First-principles data

crystal; symmetry; system; theory; remark; result; measured
Zn2SnSiO6; R3; -; GW (G0W0@PBEsol); -; calculated minimum direct band gap 3.501 eV; -
intermetallic Bi₂Zn; I4/mmm; -; PBE+D3(BJ); -; "crystallographic density D_x 10.46 g/cm3; mean NN distance 3.036 Å; length of lattice vector a 3.539 Å; lattice constant c 12.25 Å; mean Zn-site bond distance (CN = 8) 3.036 Å"; -
Ge₆PbSi₅; P3m1; +2% uniaxial deformation along [0001]; DFT (PBE); -; volume 24 Å^3/atom; -
GeO₆SnZn₂; R3; -; RPBE; doubtful: it includes the strain energy of another functional's geometry; heat of formation -1.3 eV per atom; -
rubidium cadmium chromium fluoride (RbCdCrF₆); Imma; -; PBE+U; -; volume 17 Å^3/atom; -
CdGeIn₂O₄; P3̄m1; in the CdIn₂SnO₄ lattice; DFT-LDA; -; density of states at the Fermi energy 0.235 states/eV per atom; -
zinc phosphide; Pn3̄m; -; DFT (r2SCAN); -; "length of lattice vector a 5.646 Å; crystallographic density D_x 4.761 g/cm3; mean NN distance 2.445 Å"; Zn3P2 (P42/nmc): density = 4.55 g/cm³ (288 to 298 K)
GeSSe; P3m1; -; optB86b-vdW; -; density of states within about 0.2 eV of the Fermi energy 0.223 states/eV per atom; -